Crystal	Space group	Case	Method	Remark	Result	measured
Cl/Ru(0001) at a coverage of 7.9 atoms/nm²	-	recoil ejection of Cl from the surface, momentum imparted along the outward normal to the topmost atom, Cl, held to the surface by 3 Cl-Ru bonds, 0.76 nm² surface cell at 0 K	RPBE on r²SCAN geometries	the same calculation in r2SCAN missed its lab check on differences between elements' cohesive energies	unrelaxed removal energy of neutral Cl (all atoms fixed) 2.69 eV	-
[Cu(C3H6NO3)(H2O)2](aq)	-	distorted seesaw, singlet, ligand bound by 1 alcohol OH and 1 amine N, protonated at coordinated alcohol O; ligand, in any protonation state: L-serinate	ωB97M-V/SMD//B3LYP-D4 with no outer waters	a structure keeps a stray imaginary mode	orbital energy of the HOMO -8.338 eV; LUMO energy (may be a diffuse state) 0.623 eV; continuum solvation energy -170.1 kJ/mol; dipole moment μ 16.38 D	-
freestanding (101)-oriented tetragonal Hf0.5Zr0.5O2 (P42/nmc) thin film with a thickness of 5 cation layers	-	indexing basis (a, b, c) = (3.6, 3.6, 5.2) Å, interleaved Hf and Zr planes, ε∥ = -1.5% (biaxial), both faces bare	one-shot HSE06 on r²SCAN+rVV10 orbitals and geometries	not checked against measurements	surface energy per unit area (mean of both faces, relative to the equally strained crystal) 1.08 J m⁻²; energy relative to the unstrained bulk monoclinic (P21/c) phase 425.5 meV per cation; E_rel of the parent bulk at equal strain (ref. unstrained bulk m-phase, P21/c) 131.7 meV per cation	-
CuCl2 surface with (001) orientation	-	reaction Cu(CH3)2* → Cu vacancy + Cu(CH3)2(g) at a top Cu atom (originally bonded to 4 Cl), cell area 1.67 nm²	rev-vdW-DF2//r²SCAN+rVV10	not checked against measurements; a lower magnetic state may exist; a state may be metastable; an electron also moves, which the equation doesn't show; its electronic state is in doubt	ΔE_des of the etch product 3.19 eV	-
reaction of OH⁻(aq) with the silicon nitride model cage Si4(NH)6 that breaks the Si–N bond of Si(OH)-NH at one corner (remaining corners terminated with H)	-	plus 3 explicit H2O, etchant conc. 1 M, proceeding associatively	r²SCAN-D4/SMD//B3LYP-D4	this method missed its lab check; the change with temperature is unreliable; ωB97M-V's Si-N barriers are far below those from measured etch rates	decadic logarithm of the Eyring–Polanyi rate per bond in s⁻¹ at 80 °C with etchant at 1 mol dm⁻³ 3.4	-
amorphous In-Ga-Zn oxide (In:Ga:Zn = 1:1:4)	-	Zn atom (bonded to 4 O; 3.37 Å from the defect) at an O vacancy holding two H (charge 0; as two H on metals; the missing O was bonded to 4 Zn; nearest metals Zn at 1.9 Å, Zn at 2.0 Å, Zn at 2.1 Å, Zn at 2.1 Å and Zn at 3.7 Å)	HSE06 on r²SCAN geometries	such values missed their lab check; a learned potential made the glass; includes a lasting rearrangement of the glass	⁶⁷Zn quadrupolar coupling constant C_Q -18.8 MHz	-
a single W adatom on TiN(111), with a full layer of O in the places of the next N	-	unreacted with the surface	RPBE	the same calculation in r2SCAN+rVV10 missed its lab check; an idealized termination	energy gain on adsorption of an isolated atom, E(slab) + E(free atom) − E(adatom/slab) 3.53 eV	-
low-density a-InGaZnO4 model with ρ = 5.53 g·cm⁻³	-	O atom (of a hydroxyl; neighbours Zn at 2.03 Å (which has 4 O), Zn at 2.05 Å (4 O), In at 2.47 Å (6 O); H at 0.968 Å; 0.97 Å from the defect) at interstitial H (charge +1; as a hydroxyl; nearest metals Zn at 2.5 Å, Zn at 2.5 Å, In at 2.8 Å, Zn at 3.4 Å and In at 3.5 Å)	HSE06 ΔSCF on r²SCAN geometries	a learned potential made the glass; without the cell's charged background, about 0.2 eV higher per unit of positive charge	O 1s chemical shift in binding energy, referenced to the average of all O sites in the defect-free film 1.72 eV	-
NiSi (nickel silicide)	No. 62	(100) face, outer planes as cut: Si/Ni/Ni/Si at depths of 0.0/0.9/1.0/1.9 Å, axes: 5.2 × 3.4 × 5.6 Å	RPBE//rev-vdW-DF2	not checked against measurements	E_vac − EF 4.74 eV	NiSi (Pnma): work function 4.82 eV
intermetallic Al3Sc	No. 221	diffusion of interstitial S, p(S2) = 1 bar, dilute-solution approximation, compound formation neglected	RPBE + harmonic transition-state theory on rescaled r²SCAN geometries and vibrations	not checked against measurements	log₁₀[Φ/(atoms m⁻¹ s⁻¹)] at 100 °C -14.3; log₁₀[Φ/(atoms m⁻¹ s⁻¹)] at 400 °C -0.1; log₁₀[Φ/(atoms m⁻¹ s⁻¹)] at 800 °C 6.5	-
SiClCH2CHCH2/RhSi(011) (MnP-type, Si-terminated, axes b < a < c)	-	-	r²SCAN+rVV10//rev-vdW-DF2	the same calculation in rev-vdW-DF2 missed its lab check	E_f (vs. CH4(g), SiH4(g), HCl(g), H2(g)) 0.49 eV	-
an isolated pair of neutral Ar and Sc atoms	-	lowest electronic state found, classical scattering by the repulsive part of the potential, by centre-of-mass energy	scalar-relativistic CCSD(T)	not checked against measurements	σm at 100 eV 3.62 Å²; σm at 300 eV 2.01 Å²; σm at 1000 eV 0.940 Å²; σm at 3000 eV 0.413 Å²	-
Te solute atom in the Σ9 (221)/[1-10] symmetric tilt GB of face-centred cubic Ag	-	0.76 nm² per solute atom	r²SCAN	only its sign was checked against measurements	Rice-Wang ΔW_sep per solute, most favorable free-surface site on either side of the fracture (< 0 embrittling) -1.36 eV; change in the Griffith work of interfacial separation due to the solute (most stable site on either fracture surface) -0.29 J m⁻²	-
wurtzite AlN	-	C at an interstitial site, charge state 0, S = 1, approximately Cs symmetry	DD-PBE0 on HSE06 geometries	such values missed their lab check; the ground state is unsure; not corrected for spin contamination; values under 150 MHz may be the supercell's	spin-spin dipolar zero-field splitting parameter D 11974 MHz; absolute value of the rhombic ZFS parameter E (spin-spin part) 65 MHz	-
gas-phase reaction Ru(EtCp)2 + Si(OH)(NH2)3 → Ru(OSi(NH2)3)(EtCp) + EtCpH	-	second reactant: a molecular model of a silanol on nitride; surface modeled: silicon nitride; EtCpH: 1-ethylcyclopentadiene	ωB97M-V//ωB97X-D3(BJ)	another of the model's groups binds in the highest saddle, which may lie too low	Eckart transmission coefficient for the highest-energy transition state at 100 °C 1; Eckart transmission coefficient for the highest-energy transition state at 200 °C 1; Eckart transmission coefficient for the highest-energy transition state at 300 °C 1; Eckart transmission coefficient for the highest-energy transition state at 400 °C 1	-
zinc-blende BAs	-	Co-on-B substitution	HSE06	this method missed its lab check on levels	ZPL energy for electron capture by the 0 charge state 1.28 eV; Franck–Condon shift for electron capture at charge 0 0.12 eV; average phonon energy ⟨ħω⟩ for electron trapping at a defect of charge 0 68 meV; lower bound on the Huang–Rhys factor S for electron capture in charge state 0 1.7; classical ΔEb for nonradiative electron capture at charge 0 2.88 eV; luminescence band maximum for radiative capture of an electron by the defect with charge 0 1.17 eV	-
ZrSi2-type LuGe2	-	J ∥ [100] on (011), single crystal, Fuchs-Sondheimer-type diffuse surfaces with p = 0	r²SCAN + a Boltzmann size-effect model	not checked against measurements; its bulk resistivity comes from a calculation that missed its lab check	resistivity of a 5 nm wide square wire at 295 K 48.2 micro-ohm cm; resistivity of a 10 nm wide square wire at 295 K 34.4 micro-ohm cm; resistivity of a 20 nm wide square wire at 295 K 27.8 micro-ohm cm	-
YAG (Y3Al5O12)	-	Ti-on-Al substitution, substitutional site 16a, coordination number 6 with O ligands, mean bond length at the site 1.92 Å	HSE06	-	Ti–O nearest-neighbour bond length for charge +1 1.95 Å; off-center displacement of Ti (charge state +1) 0.00 Å; Ti–O nearest-neighbour bond length for charge 0 1.99 Å; off-center displacement of Ti (charge state 0) 0.00 Å; Ti–O nearest-neighbour bond length for charge -1 2.11 Å; off-center displacement of Ti (charge state -1) 0.01 Å	-
amorphous HfO2 with 6.7 OH/nm²	-	reaction O-H* + BuCN → O-(BuCN·H)* (BuCN = pentanenitrile), supercell area of 1.19 nm²	r²SCAN+rVV10	one patch of a glass that a learned potential made	H–N bond length of the newly formed bond in the product 1.02 Å; C–O bond length of the newly formed bond in the product 1.30 Å	-
cleavage of the free Ir(PH3) cation into Ir⁺ and a neutral PH3 fragment	-	-	ωB97M-V//ωB97X-D3(BJ)	not checked against measurements; a ground state's spin is unsure	dissociation energy (T = 0 K) 3.56 eV	-
gaseous Ir(cod)	-	name: (1,5-cyclooctadiene)iridium	ωB97M-V//ωB97X-D3(BJ)	-	weight of Ir-centered 6s orbitals in the relaxed anion's excess-electron orbital 52 %; weight of C-centered 2p orbitals in the relaxed anion's excess-electron orbital 7 %; weight of C-centered 2s orbitals in the relaxed anion's excess-electron orbital 4 %; excess-electron orbital weight outside the occupied free-atom shells (relaxed anion) 35 %; r.m.s. radius of the attached electron's orbital in the geometry-optimised anion 2.6 Å	-
aqueous conversion of [Hg(NH3)2(H2O)3]²⁺ (trigonal bipyramidal, singlet) to [Hg(NH3)2]²⁺ (linear, singlet)	-	balancing H2O in the liquid state	PBE0-D3(BJ)/SMD//B3LYP-D4 with no outer waters	not checked against measurements	standard Gibbs free energy change at 25 °C -7.6 kJ/mol	-
(0001) face of bare cobalt	-	ordered monolayer of the alkyne C10H18 (R-C≡CH → RCC* + ½ H2, R = octyl)	BEEF-vdW on rev-vdW-DF2 geometries	not checked against measurements; a small difference, which magnifies errors	differential reaction energy per molecule from 3.81 to 4.76 molecules/nm² (negative = favorable) -1.6 eV; differential reaction energy per molecule from 4.76 to 5.44 molecules/nm² (negative = favorable) -0.8 eV	-
Hf0.5Zr0.5O2:Sc (6.25 cat%) in the monoclinic P21/c phase with compensating V_O on 1.56% of sites	-	lattice-matched to the polar phase's (111) plane under +1% biaxial strain, own minimum-energy orientation, cation disorder from a single Hf15Zr15Sc2O63 SQS	r²SCAN+rVV10	not checked against measurements	film energy relative to the polar orthorhombic phase (Pca2_1) film 28.1 meV per formula unit	-